Simulation summary

With r2SCAN, we obtain for Zr3RhIrIn3 (P-6) an electrons per atom (filled shells, In 5s) of 1.1, a band centre from the Fermi level (filled shells, In 5s) of -6.14 eV, an electrons per atom (filled shells, In 5p) of 2.3 and a band centre from the Fermi level (filled shells, In 5p) of -2.94 eV.

With r2SCAN+U, we obtain for MgNiO9Ti3Zn (P3) an electrons per atom (filled shells, Zn 3d) of 9.9, a band centre from the valence band top (filled shells, Zn 3d) of -4.20 eV, an electrons per atom (filled shells, Ni 3d) of 8.2, a band centre from the valence band top (filled shells, Ni 3d) of -2.36 eV, an electrons per atom (filled shells, Ti 3d) of 1.9 and a band centre from the valence band top (filled shells, Ti 3d) of -3.10 eV.

Calculations on La2SnF8 (lanthanum tin fluoride) (C2/m) with r2SCAN yield an electrons per atom (filled shells, Sn 5p) of 0.7, a band centre from the valence band top (filled shells, Sn 5p) of -4.41 eV, an electrons per atom (filled shells, F 2p) of 5.5 and a band centre from the valence band top (filled shells, F 2p) of -3.54 eV.

Calculations on the Hf-Pd-Pt compound Hf2PdPt (Amm2) with r2SCAN yield an electrons per atom (filled shells, Hf 5d) of 2.9, a band centre from the Fermi level (filled shells, Hf 5d) of -2.78 eV, an electrons per atom (filled shells, Pd 4d) of 9.1, a band centre from the Fermi level (filled shells, Pd 4d) of -4.13 eV, an electrons per atom (filled shells, Pt 5d) of 8.8 and a band centre from the Fermi level (filled shells, Pt 5d) of -4.28 eV.

With r2SCAN, we obtain for La4RhInGe4 (lanthanum rhodium indium germanide) (C2/m) an electrons per atom (filled shells, Ge 4p) of 2.8 and a band centre from the Fermi level (filled shells, Ge 4p) of -2.37 eV.

Calculations on Rb2CuMnS4 (Fddd) with r2SCAN+rVV10 yield an electrons per atom (filled shells, S 3p) of 4.8 and a band centre from the valence band top (filled shells, S 3p) of -2.98 eV.

With r2SCAN, we obtain for the Sr-In compound Sr2In (Pnma) an electrons per atom (filled shells, In 5s) of 1.7, a band centre from the Fermi level (filled shells, In 5s) of -5.00 eV, an electrons per atom (filled shells, In 5p) of 3.5 and a band centre from the Fermi level (filled shells, In 5p) of -0.79 eV.

With r2SCAN+rVV10, we obtain for AgCuIn2Te4 (silver copper indium telluride) (I-4) an electrons per atom (filled shells, Ag 4d) of 9.9, a band centre from the valence band top (filled shells, Ag 4d) of -4.06 eV, an electrons per atom (filled shells, Cu 3d) of 9.8, a band centre from the valence band top (filled shells, Cu 3d) of -2.12 eV, an electrons per atom (filled shells, In 5s) of 1.2 and a band centre from the valence band top (filled shells, In 5s) of -6.33 eV.

With r2SCAN, we obtain for the Ta-Nb-Co compound TaNbCo (Fmmm) an electrons per atom (filled shells, Ta 5d) of 4.0, a band centre from the Fermi level (filled shells, Ta 5d) of -2.23 eV, an electrons per atom (filled shells, Nb 4d) of 4.3, a band centre from the Fermi level (filled shells, Nb 4d) of -2.19 eV, an electrons per atom (filled shells, Co 3d) of 7.8 and a band centre from the Fermi level (filled shells, Co 3d) of -2.16 eV.

Calculations on C15H12N2O4 (P-1) with r2SCAN+rVV10 yield an electrons per atom (filled shells, C 2p) of 2.7, a band centre from the valence band top (filled shells, C 2p) of -4.93 eV, an electrons per atom (filled shells, H 1s) of 0.7, a band centre from the valence band top (filled shells, H 1s) of -5.97 eV, an electrons per atom (filled shells, O 2p) of 4.4 and a band centre from the valence band top (filled shells, O 2p) of -3.97 eV.

With r2SCAN, we obtain for the Ni-Pt-Au compound NiPt2Au (P4mm) an electrons per atom (filled shells, Ni 3d) of 8.7, a band centre from the Fermi level (filled shells, Ni 3d) of -2.08 eV, an electrons per atom (filled shells, Pt 5d) of 9.0, a band centre from the Fermi level (filled shells, Pt 5d) of -3.28 eV, an electrons per atom (filled shells, Au 5d) of 9.7 and a band centre from the Fermi level (filled shells, Au 5d) of -4.67 eV.

Calculations on the Rh-Ir compound RhIr5 (P4/mmm) with r2SCAN yield an electrons per atom (filled shells, Rh 4d) of 8.2, a band centre from the Fermi level (filled shells, Rh 4d) of -3.29 eV, an electrons per atom (filled shells, Ir 5d) of 7.8 and a band centre from the Fermi level (filled shells, Ir 5d) of -3.97 eV.

Calculations on the W-Pd-In compound WPd12In3 (P4/mmm) with r2SCAN yield an electrons per atom (filled shells, In 5p) of 1.9 and a band centre from the Fermi level (filled shells, In 5p) of -3.65 eV.

With r2SCAN, we obtain for Ag2AlTi2S6 (silver aluminum titanium sulfide) (C2/m) an electrons per atom (filled shells, Ag 4d) of 9.8, a band centre from the valence band top (filled shells, Ag 4d) of -3.84 eV, an electrons per atom (filled shells, Al 3p) of 1.7, an electrons per atom (filled shells, Ti 3d) of 2.6, a band centre from the valence band top (filled shells, Ti 3d) of -3.02 eV and an electrons per atom (filled shells, S 3p) of 4.7.

With r2SCAN, we obtain for Al4CN3V8 (P-3m1) an electrons per atom (filled shells, N 2p) of 4.1 and a band centre from the Fermi level (filled shells, N 2p) of -6.44 eV.

Calculations on TiIr5 (Cmmm) with r2SCAN yield an electrons per atom (filled shells, Ti 3d) of 2.8, a band centre from the Fermi level (filled shells, Ti 3d) of -2.70 eV, an electrons per atom (filled shells, Ir 5d) of 7.9 and a band centre from the Fermi level (filled shells, Ir 5d) of -3.54 eV.

Calculations on VCl4 (vanadium tetrachloride) (P-1) with r2SCAN+U+rVV10 yield an electrons per atom (filled shells, V 3d) of 3.4, a band centre from the valence band top (filled shells, V 3d) of -3.31 eV, an electrons per atom (filled shells, Cl 3p) of 5.3 and a band centre from the valence band top (filled shells, Cl 3p) of -3.06 eV.

With r2SCAN, we obtain for the Y-Cu-Zn compound YCu5Zn7 (Imm2) an electrons per atom (filled shells, Y 4d) of 2.8, a band centre from the Fermi level (filled shells, Y 4d) of -2.34 eV, an electrons per atom (filled shells, Cu 3d) of 9.8, a band centre from the Fermi level (filled shells, Cu 3d) of -3.30 eV, an electrons per atom (filled shells, Zn 3d) of 10 and a band centre from the Fermi level (filled shells, Zn 3d) of -7.56 eV.

Calculations on Cl3I4TeV3 (Cm) with r2SCAN+U+rVV10 yield an electrons per atom (filled shells, I 5p) of 5.3, a band centre from the valence band top (filled shells, I 5p) of -2.32 eV, an electrons per atom (filled shells, Cl 3p) of 5.5 and a band centre from the valence band top (filled shells, Cl 3p) of -3.78 eV.

With r2SCAN, we obtain for the Lu-Al compound Lu3Al2 (P4_2/mnm) an electrons per atom (filled shells, Lu 5d) of 2.1, a band centre from the Fermi level (filled shells, Lu 5d) of -1.61 eV, an electrons per atom (filled shells, Lu 4f) of 14, a band centre from the Fermi level (filled shells, Lu 4f) of -4.92 eV, an electrons per atom (filled shells, Al 3p) of 2.4 and a band centre from the Fermi level (filled shells, Al 3p) of -2.23 eV.

Calculations on SrCaCu2H6 (C2/c) with r2SCAN yield an electrons per atom (filled shells, Cu 3d) of 9.8, a band centre from the valence band top (filled shells, Cu 3d) of -2.08 eV, an electrons per atom (filled shells, H 1s) of 1.5 and a band centre from the valence band top (filled shells, H 1s) of -3.89 eV.

Calculations on C10H10Cu2O12 (P2_1/c) with r2SCAN+rVV10 yield an electrons per atom (filled shells, Cu 3d) of 9.2, a band centre from the valence band top (filled shells, Cu 3d) of -1.80 eV, an electrons per atom (filled shells, H 1s) of 0.4, a band centre from the valence band top (filled shells, H 1s) of -7.37 eV, an electrons per atom (filled shells, C 2p) of 2.3 and a band centre from the valence band top (filled shells, C 2p) of -5.27 eV.

With r2SCAN, we obtain for the La-Pd-Al compound LaPdAl2 (Cmcm) an electrons per atom (filled shells, Al 3p) of 2.1 and a band centre from the Fermi level (filled shells, Al 3p) of -2.26 eV.

Calculations on the Ca-Pd-In compound Ca6Pd2In (Immm) with r2SCAN yield an electrons per atom (filled shells, Pd 4d) of 9.7, a band centre from the Fermi level (filled shells, Pd 4d) of -2.97 eV, an electrons per atom (filled shells, In 5s) of 1.7, a band centre from the Fermi level (filled shells, In 5s) of -5.18 eV, an electrons per atom (filled shells, In 5p) of 3.5 and a band centre from the Fermi level (filled shells, In 5p) of -1.23 eV.